PBEsol gives TaNbMoSi6 (P2, #3) (-1% axial strain in the [001] direction) a longest distance from Si to its first shell of neighbours of 3.283 Å and a mean transverse strain of 0.178 %.
PBEsol predicts that B27 TiSi ((001) in-plane biaxial strain of +1%) has a longest distance from Si to its first shell of neighbours of 2.748 Å and a strain normal to the (001) plane of -0.489 %.
LDA predicts that SiGe (Cm, #8) (-1.5% axial strain in the [100] direction) has a longest distance from Si to its first shell of neighbours of 2.388 Å and a mean transverse strain of 0.357 %.
PBEsol gives SnSi2O6 (C2) (-0.8% biaxial strain in the (001) plane) a longest distance from Si to its first shell of neighbours of 1.639 Å and a strain normal to the (001) plane of 0.338 %.
PBEsol predicts that W2MoSi6 (C2/m, #12) (-1.5% axial strain in the [100] direction) has a longest distance from Si to its first shell of neighbours of 2.630 Å and a mean transverse strain of 0.272 %.
PBEsol predicts that PdNi3Ge2Si2 (Pm, #6) ((001) in-plane biaxial strain of -1.5%) has a longest distance from Si to its first shell of neighbours of 2.691 Å and a strain normal to the (001) plane of 1.549 %.
PBE predicts that Sn2GeSiO8 (Imm2) (-3.6% biaxial strain in the (001) plane) has a longest distance from Si to its first shell of neighbours of 1.887 Å and a strain normal to the (001) plane of 2.389 %.
PBE gives Hf3Ni2Si3 (Cmcm, #63) ((001) in-plane biaxial strain of +1%) a longest distance from Si to its first shell of neighbours of 2.952 Å and a strain normal to the (001) plane of -0.661 %.
PBEsol gives IrPdNi2Si2Ge2 (Pm, #6) ((001) in-plane biaxial strain of -0.75%) a longest distance from Si to its first shell of neighbours of 2.721 Å and a strain normal to the (001) plane of 0.814 %.
PBE gives Co2GeSi (P21, #4) (+0.5% axial strain in the [010] direction) a longest distance from Si to its first shell of neighbours of 2.847 Å and a mean transverse strain of -0.152 %.
PBEsol predicts that TiZr2NbSi4 (Pmmm, #47) ((001) in-plane biaxial strain of +2.4%) has a longest distance from Si to its first shell of neighbours of 3.059 Å and a strain normal to the (001) plane of -2.264 %.
PBEsol gives Si3Ge2Sn (Imm2, #44) (-2.4% axial strain in the [100] direction) a longest distance from Si to its first shell of neighbours of 2.550 Å and a mean transverse strain of 0.517 %.